Computed values

DFT (PBEsol) gives an ultrathin sheet of InSbSSe2 (remark: doubtful) an ionization energy of 5.32 eV.
AM05 gives the (100) surface of Pb4GeTe5 (I4) (15.0 Å film) an ionization energy of 4.62 eV.
HSE12 gives an ultrathin sheet of monoclinic SnTeS4 (#12) (5-layer slab) (remark: doubtful: the cell may not be fully relaxed) an ionization energy of 6.27 eV.
HSE06 hybrid DFT predicts that orthorhombic CsHg2GaSe4(001) surface (#23) (film thickness 13.7 Å) has an ionization energy of 6.14 eV.
AM05 gives monoclinic Zn2Sn2GeO8(100) surface (#12) (film thickness 10.4 Å) an ionization energy of 7.05 eV.
HSE06 hybrid DFT gives orthorhombic antimony oxysulfide(100) surface (#36) (film thickness 3.9 Å) (remark: doubtful: the cells may differ in a second way, such as a distortion that only some of them made, so their differences needn't come from the stated change) an ionization energy of 5.99 eV.
r2SCAN meta-GGA gives monoclinic Ag4SiSe4(010) surface (#8) (film thickness 13.2 Å) an ionization energy of 5.64 eV.
DFT (PBEsol) gives a thin film exposing the (100) face of Rb2AuCuTe2 (roughly 8 angstroms thick, using the ordered phase's crystallographic axes, outermost rubidium atoms replaced by potassium) an ionization energy of 3.76 eV.